Simulation summary

SiCl$_{2}$OH* on Si-terminated Mo$_{5}$Si$_{3}$(110) | optB88-vdW//rev-vdW-DF2 (remark: the same calculation in rev-vdW-DF2 missed its lab check) | formation energy relative to H$_{2}$O(g), SiH$_{4}$(g), HCl(g) and H$_{2}$(g): -3.92 eV
prereaction complex for gas-phase formation of Nb(OH)2F3 and HF from Nb(OH)F4 and H2O by protonolysis, 2S+1 = 1 | ωB97M-V//ωB97X-D3(BJ) (remark: not checked against measurements) | 298 K enthalpy referenced to the isolated reactants: -75.4 kJ/mol
O_i near the Al$_{2}$O$_{3}$/Al$_{0.25}$Ga$_{0.75}$N(0001) interface, 0.9 Å into the amorphous Al2O3 from interface 1, the Ga face, (0001), of Al0.25Ga0.75N against Al2O3, bonded to 3 Al at charge +1, bonded to 3 Al at charge -2 | DFT-HSE06 (remark: one site in one model; a metastable level; the defect moves or rebonds away from this site; this method missed its lab check) | trap energy E$_{T}$ − E$_{V}$ for the 0/-1 transition, with respect to the Al$_{0.25}$Ga$_{0.75}$N valence band: 2.04 eV | energy from the 0/-1 defect transition level up to the Al$_{0.25}$Ga$_{0.75}$N CBM: 1.67 eV | defect level (0/-1) above E$_{V}$ of a-Al$_{2}$O$_{3}$: 2.34 eV | E$_{CBM}$(a-Al$_{2}$O$_{3}$) − ε(0/-1): 3.09 eV
amorphous oxide of In and Zn in the atomic ratio 1:1, In atom (bonded to 5 O; to 6 O without the defect; 2.83 Å from the defect) at an O vacancy with one H 2.0 Å away (charge -1; as H on metal; the missing O was bonded to 3 In and 1 Zn; the metals nearest to the vacant site are Zn at 1.5 Å, In at 2.0 Å, In at 2.3 Å, In at 2.8 Å and In at 3.0 Å) | DFT-r2SCAN (remark: not checked against measurements; a learned potential made the glass; it may ionize in a larger cell; metals trap two of the electrons, and in HSE06 such forms are almost never as stable as charge +1; without the cell's charged background, about 0.2 eV higher per unit of positive charge; with the core hole its sign may differ) | In 1s XPS binding energy shift (initial-state approximation) referenced to the mean of all In sites in the defect-free film: 0.09 eV | initial-state contribution to the In 1s binding energy shift, referenced to the same atom with no defect present: -0.04 eV